r²SCAN+rVV10 predicts that flat-held layered hexagonal AlN containing P substituents on 8.33% of anion sites (Al$_{48}$P$_4$N$_{44}$ supercell, zero stress) has a volume per cation site of 20.92 Å³ and a c/a ratio of 1.303. r²SCAN+rVV10 predicts that Mg/Hf co-substituted Al$_{0.75}$Sc$_{0.25}$N in the layered hexagonal phase, kept flat, with cation-site fractions of 2.08% and 2.08%, respectively (no applied stress, one SQS realization with cell contents Al$_{34}$Sc$_{12}$HfMgN$_{48}$) has a volume per cation site of 21.47 Å³ and a c/a ratio of 1.254. r²SCAN+rVV10 predicts that non-polar orthorhombic (Pbcn) Hf0.5Zr0.5O2 (clamped to the polar phase's (011) plane at +3% biaxial strain, in its own lowest orientation, one quasi-random Hf16Zr16O64 cell) has a volume per cation site of 36.97 Å³ and a mean in-plane stress (positive if tensile) of 0.8 GPa. r²SCAN+rVV10 predicts that the noncentrosymmetric orthorhombic Pca2₁ polymorph of ZrO$_2$ ((011) film at +1% in-plane biaxial strain, single-domain switching via the tetragonal structure) has a volume per cation site (at the transition state) of 34.43 Å³ and a calculated band gap (at the transition state) of 4.7 eV.